First-principles data

With SevenNet-0 (machine-learned potential), we obtain for YSc2S3 (yttrium scandium sulfide) (P-3m1, trigonal) (remark: without LO-TO splitting) a highest optical phonon frequency at Γ of 289 cm-1.
Calculations on Mn2ZrGe2 (manganese zirconium germanide) (I4/mmm, tetragonal) with GGA-PBEsol (remark: without LO-TO splitting) yield a highest optical phonon frequency at Γ of 323 cm-1.
Calculations on MnAg3S4 (manganese silver sulfide) (I-42m, tetragonal) with GGA-PBEsol (remark: without LO-TO splitting) yield a highest optical phonon frequency at Γ of 413 cm-1.
Calculations on HfTiSnS6 (hafnium titanium tin sulfide) (Cm, monoclinic) with PET-OMat-S+D3(BJ) (machine-learned potential) (remark: without LO-TO splitting) yield a highest optical phonon frequency at Γ of 352 cm-1.
Calculations on Bi1 N1 O4 (Aem2, orthorhombic) with rVV10 (remark: without LO-TO splitting) yield a highest optical phonon frequency at Γ of 1522 cm-1.
With GGA-PBEsol, we obtain for YZr4Ru5 intermetallic (P4/mmm, tetragonal) (remark: without LO-TO splitting) a highest optical phonon frequency at Γ of 277 cm-1.
With PET-OMAD-S (machine-learned potential), we obtain for Ti4AuZnC2 (titanium gold zinc carbide) (P-6m2, hexagonal) (remark: without LO-TO splitting) a highest optical phonon frequency at Γ of 658 cm-1.
Calculations on LaAg4Al2 intermetallic (I4/mmm, tetragonal) with MACE-MPA-0 (machine-learned potential) (remark: without LO-TO splitting) yield a highest optical phonon frequency at Γ of 316 cm-1.
With GGA-PBEsol, we obtain for La2NiCuGe2 (P-6m2) (remark: without LO-TO splitting) a highest optical phonon frequency at Γ of 235 cm-1.
Calculations on ordered Zr0.5Ti0.5As (R3m, rhombohedral) with PET-OMat-S (machine-learned potential) (remark: without LO-TO splitting) yield a highest optical phonon frequency at Γ of 283 cm-1.
With PET-MAD-S 1.6 (machine-learned potential), we obtain for ScPtAgIn (F-43m) (remark: without LO-TO splitting) a highest optical phonon frequency at Γ of 200 cm-1.
With MACE-MPA-0 (machine-learned potential), we obtain for N1 O2 Zr5 (C2/c, monoclinic) (remark: without LO-TO splitting) a highest optical phonon frequency at Γ of 464 cm-1.
With GGA-PBEsol, we obtain for C1 Ge3 Si2 (P3m1, trigonal) (remark: without LO-TO splitting) a highest optical phonon frequency at Γ of 639 cm-1.
Calculations on MnFe3Co intermetallic (Imm2, orthorhombic) with MEAM (force field) (remark: without LO-TO splitting) yield a highest optical phonon frequency at Γ of 252 cm-1.
With rVV10, we obtain for C2 F6 Mg1 O6 S2 (R-3, rhombohedral) (remark: without LO-TO splitting) a highest optical phonon frequency at Γ of 1168 cm-1.
Calculations on RbPdF6 (rubidium palladium fluoride) (R-3m, rhombohedral) with GGA-PBEsol (remark: without LO-TO splitting) yield a highest optical phonon frequency at Γ of 623 cm-1.
Calculations on Mg2 S1 Se4 Zn3 (Cm, monoclinic) with GGA-PBEsol (remark: without LO-TO splitting) yield a highest optical phonon frequency at Γ of 337 cm-1.
With GGA-PBEsol, we obtain for CoPt2Ni3 intermetallic (Cm, monoclinic) (remark: without LO-TO splitting) a highest optical phonon frequency at Γ of 283 cm-1.
Calculations on V4AlSe8 (F-43m) with GGA-PBEsol (remark: without LO-TO splitting) yield a highest optical phonon frequency at Γ of 364 cm-1.
With PET-MAD-S 1.6 (machine-learned potential), we obtain for CaYPt4Sn2 (P-6m2) (remark: without LO-TO splitting) a highest optical phonon frequency at Γ of 222 cm-1.
With GGA-PBEsol, we obtain for HfVO4 (hafnium vanadium oxide) (P2_1/c, monoclinic) (remark: without LO-TO splitting) a highest optical phonon frequency at Γ of 750 cm-1.
With PET-OMAD-S (machine-learned potential), we obtain for Ru2IrSi3 (P4/mmm) (remark: without LO-TO splitting) a highest optical phonon frequency at Γ of 436 cm-1.
Calculations on RuAgO4 (ruthenium silver oxide) (P-1, triclinic) with GGA-PBEsol (remark: without LO-TO splitting) yield a highest optical phonon frequency at Γ of 809 cm-1.
Calculations on MgFeIr2 intermetallic (Fm-3m, cubic) with rVV10 (remark: without LO-TO splitting) yield a highest optical phonon frequency at Γ of 336 cm-1.